Calculated properties

formula & symmetry & functional & result \\
\hline
monoclinic K3SbBr6 & P21/c, no. 14 & r²SCAN+rVV10 & VBM-referenced center of mass of the occupied Br 4p partial DOS -1.66 eV \\
orthorhombic K2LaBr5 & Pnma, no. 62 & r²SCAN+rVV10 & VBM-referenced center of mass of the occupied Br 4p partial DOS -1.12 eV \\
Ba5Sn2Sb6 & Pbam & r²SCAN+rVV10 & VBM-referenced center of mass of the occupied Sb 5s partial DOS -8.62 eV; Sb 5p orbital occupancy per atom 4.3; VBM-referenced center of mass of the occupied Sb 5p partial DOS -1.69 eV \\
Rb3Ba2NpTe6 & C2/m & r²SCAN+rVV10 & VBM-referenced center of mass of the occupied Np 5f partial DOS -0.90 eV; Te 5s orbital occupancy per atom 1.8; VBM-referenced center of mass of the occupied Te 5s partial DOS -9.43 eV; Te 5p orbital occupancy per atom 4.9; VBM-referenced center of mass of the occupied Te 5p partial DOS -1.03 eV \\